La2InO2 [I4/mmm, #139], (001) surface plane by r²SCAN → surface energy σ 0.8 J/m²
Ba3SnN [P63/mmc, #194], (11-20) surface plane by r²SCAN → surface energy σ 0.5 J/m²
Heusler Ni2NbGa, (211) surface plane, non-spin-polarized by r²SCAN → surface energy σ 2.1 J/m²
La3YO6 [R-3, #148], (12-32) surface plane by r²SCAN → surface energy σ 1.1 J/m²
Zr2V3Ni [P63/mmc, #194], (10-10) surface plane by r²SCAN → surface energy σ 2.1 J/m²
MnIr2 [Cmmm], (201) surface by r²SCAN → surface energy σ 2.6 J/m²
CaZr2Ir2 [I4/mmm], (114) surface by r²SCAN → surface energy σ 1.2 J/m²
YRhO3 [Pnma, #62], (110) surface plane by r²SCAN+rVV10 → surface energy σ 2.3 J/m²
chalcostibite CuSbS2 [Pnma, #62], (015) surface plane by r²SCAN+rVV10 → surface energy σ 0.5 J/m²
ordered NiSn0.25Ge0.75 [P21/m, #11], (001) surface plane, non-spin-polarized by r²SCAN → surface energy σ 1.3 J/m²
Ti9C2N4 [P-3c1], (10-12) surface by r²SCAN → surface energy σ 2.3 J/m²
Mg8ZnN6 [P63/mcm, #193], (0001) surface plane by r²SCAN (remark: may be polar) → surface energy σ 1.6 J/m²
Sr14Sn3As12 [R3, #146], (10-11) surface plane by r²SCAN → surface energy σ 0.7 J/m²
Sc4AgIn3 [P4/mmm], (110) surface by r²SCAN → surface energy σ 1.1 J/m²
Li4SrCu2 [Cmmm, #65], (010) surface plane by r²SCAN → surface energy σ 0.5 J/m²
ZrNbCo4 [F-43m, #216], (111) surface plane by r²SCAN → surface energy σ 2.5 J/m²
Sr2AgGe3 [Fmmm, #69], (011) surface plane by r²SCAN → surface energy σ 0.8 J/m²
Hf2GaN [P63/mmc, #194], (10-12) surface plane by r²SCAN → surface energy σ 1.9 J/m²
Zr2V2C3 [C2/m, #12], (101) surface plane by r²SCAN → surface energy σ 2.3 J/m²
Y3ZrN4 [Cmmm, #65], (010) surface plane by r²SCAN → surface energy σ 1.2 J/m²
CaIn2S4 [Pnma, #62], (100) surface plane by r²SCAN+rVV10 → surface energy σ 0.7 J/m²
Mg3RhSn [Cmcm, #63], (170) surface plane by r²SCAN → surface energy σ 1.0 J/m²
Ca2ZrO4 [Pbca, #61], (110) surface plane by r²SCAN → surface energy σ 1.2 J/m²
Cu2ZnIn2S5 [Cm, #8], (20-1) surface plane by r²SCAN → surface energy σ 0.6 J/m²
Zn2AlAsS2 [P3m1], (11-20) surface by r²SCAN → surface energy σ 0.6 J/m²
LiBi9Si6O26 [P3, #143], (0001) surface plane by r²SCAN (remark: may be polar) → surface energy σ 0.8 J/m²
HoPt7 [Fm-3m], (211) surface by r²SCAN → surface energy σ 1.8 J/m²
ZrTe5 [Cmcm], (010) surface by r²SCAN+rVV10 → surface energy σ 0.1 J/m²
YZnAsO [P4/nmm, #129], (001) surface plane by r²SCAN+rVV10 → surface energy σ 1.1 J/m²
Mg2HgSe3 [Cmc21], (310) surface by r²SCAN → surface energy σ 0.4 J/m²
NaZn2F5 [Cmcm, #63], (001) surface plane by r²SCAN+rVV10 → surface energy σ 0.6 J/m²
KZr5Te10 [P-1], (01-1) surface by LDA → surface energy σ 0.1 J/m²